Compound, Space group, System, lab value, Functional, Remark, Result
SnSi2CGe2, Imm2, -, -, PET-OMat-S (machine-learned potential), -, volume 19.7 Å³/atom
ordered Hf0.5Ti0.5O2, P21, -, "Hf0.5Ti0.5O2 (orthorhombic, Pbcn): optical gap 3.42 eV (film, annealed, indirect allowed transition, XPS Hf:Ti 0.38:0.62, optical absorption)", PBE, -, computed widest gap near the Fermi level 2.759 eV; computed gap between filled and empty levels 2.759 eV
WTiSi4, F222, "neutral Va_Si (next to 5 Si, 3 Ti and 2 W), 36-site supercell, all Δμ = 0 relative to the elemental phases", -, PBE, -, defect formation energy 1.42 eV
magnesium germanium nitride (MgGeN2), R3m, -, -, r²SCAN, -, mean electron mass 0.16 m_e
ordered In0.5Al0.5P0.5Sb0.5, P3m1, "Si_P, with 11.1% silicon", -, PBE, -, lattice constant a 4.295 Å; lattice constant c 7.092 Å; mean distance from the doped site to its 4 nearest neighbours 2.550 Å; change in volume per atom 0.303 %
manganese molybdate (MnMoO4), P2/c, "neutral Mn_Mo, supercell size: 24 atoms", -, r²SCAN+rVV10, not the ground state, net spin moment of the cell 21 μB; largest spin moment on one atom 3.487 μB
yttrium niobate (YNbO4), P2/c, "Zr_Y, substituted fraction x = 1/4", -, TPSS, -, net spin moment of the cell 1 μB; largest spin moment on one atom 0.684 μB
ZrHf2Se4Te2, C2/m, "nanosheet, layer count 2", -, PBE+D3(BJ), doubtful, density of states within about 0.2 eV of the Fermi level 0.157 states/eV per atom
ordered Sn0.5Ge0.25Si0.25, P3m1, with -0.75% equibiaxial strain applied parallel to (0001), -, PBE+D3(BJ), -, computed gap between filled and empty levels 0.000 eV
ordered Sn0.25Ge0.25Si0.5O2, C2/m, "neutral Va_O (next to 1 Ge, 1 Si and 1 Sn), 36-site supercell, all Δμ = 0 relative to the elemental phases", -, PBEsol, -, defect formation energy 3.99 eV
NiCoHfSi2, C2/m, -, -, MACE-MPA-0 (machine-learned potential), -, lowest optical phonon at the zone centre (negative if imaginary) 70.84 cm⁻¹
ordered NbS1.5Se0.5, P3m1, "neutral S_Se (site 1 of 2), 36-site supercell, all Δμ = 0 relative to the elemental phases", -, r²SCAN+D3(BJ), -, defect formation energy -0.47 eV
Sn3SiC4, P-43m, -, -, PET-OMat-S+D3(BJ) (machine-learned potential), -, volume 14.4 Å³/atom
Ag6ZnSi, Pmm2, "Li substituting for Zn, 1 in 4", -, r²SCAN, -, substitution energy -0.93 eV
ordered Al4Sb0.5As2.5Bi, I-42m, -, -, PBE, -, energy of formation -0.26 eV/atom
PdPtGeSi (100), Pmn21, slab thickness = 5.4 Å, -, r²SCAN+rVV10, doubtful: it includes the strain energy of another functional's geometry, surface energy 1.61 J/m2
MgSn3O4, Pmm2, "sheet, 2 layers", -, LDA, doubtful, electron affinity 3.73 eV
Pt2FeMo (110), P4/mmm, slab thickness = 3.8 Å, -, PBEsol, -, net moment 0.88 μB/atom
CsCl-type ruthenium monosilicide (110), -, slab thickness = 6.1 Å, -, LDA, -, mean distance to the nearest neighbour 2.467 Å; distance between the film's outermost nuclei 4.125 Å; shortest distance between two atoms 2.428 Å
antimony sulfide (Sb2S3), C2/m, "nanosheet, layer count 2", -, PBE+D3(BJ), -, ionization energy 5.85 eV
CoMgO2 (100), Pmn21, slab thickness = 9.8 Å, -, PBE0, not the ground state, net moment 0.75 μB/atom
ordered In0.5Ga0.5S, P63mc, "nanosheet, layer number N = 1", -, PBE+D3(BJ), doubtful, ionization energy 6.21 eV
iron monoantimonide (FeSb), P63/mmc, "(11-20) surface, slab thickness = 8.0 Å", -, PBEsol, -, work function 4.34 eV
ordered SnS1.25Te0.5Se0.25, Cm, -, -, MACE-MPA-0 (machine-learned potential), -, energy of formation -0.29 eV/atom
Ag2PdSn, Pmmn, "(100) surface, 9.4 Å film", -, LDA, -, density of states within about 0.2 eV of the Fermi level 0.387 states/eV per atom
ordered Cd0.25Zn0.75Se, Pmm2, "Br_Se (next to 4 Zn), in-plane biaxial strain of +1.2%, (100) orientation (pseudocubic {110}), 1-in-16 substitution", -, PBE, -, lattice constant a 4.137 Å; lattice constant b 8.386 Å; lattice constant c 5.931 Å; mean distance from the doped site to its 4 nearest neighbours 2.791 Å; change in volume per atom 1.494 %
AgCdAsO4, Cmcm, -, -, r²SCAN, doubtful: it includes the strain energy of another functional's geometry, energy of formation -1.19 eV/atom
CSi3 (11-20), P3m1, slab thickness = 8.4 Å, -, optB88-vdW, -, surface energy 0.83 J/m2
MoP, P63/mmc, "(11-20) surface, 12.9 Å film", -, PBE, -, mean distance to the nearest neighbour 2.401 Å; distance between the film's outermost nuclei 11.60 Å; shortest distance between two atoms 2.299 Å
NbHfO4, P-4m2, "neutral Va_Nb, supercell size: 24 atoms", -, PBE, -, mean outward shift of the defect site's first shell of neighbours 0.425 Å; largest shift of a host atom 0.425 Å
GaIn2As3, Imm2, -, -, PBEsol, -, lattice constant a 4.200 Å; lattice constant b 12.61 Å; lattice constant c 5.956 Å; density 5.517 g/cm³; mean distance to the nearest neighbour 2.516 Å; shortest distance between two atoms 2.452 Å
ordered Ga0.25Al0.75P0.25Sb0.75, Pm, -, -, PBEsol, -, hole mass (harmonic mean over directions) 0.198 m_e; shear modulus (Hill average) 31.49 GPa; Young's modulus (Hill average) 80.26 GPa; highest zone-centre vibration of the computed cell 384.7 cm⁻¹; Poisson's ratio (Hill average) 0.274; Vickers hardness (empirical estimate) 4.756 GPa